Simulation summary

Formula, System, Theory, Remark, "Reactive chemisorption energy, gas-phase reference (negative = exothermic) [eV]"
"CH3 adsorbed on Si(100)-(2×1), with one H on each dimer atom", "coverage 0.85 per nm², reacted: CH4 (with H from the surface, unbound)", rev-vdW-DF2//r2SCAN+rVV10, not checked against measurements; other products may be lower, -1.44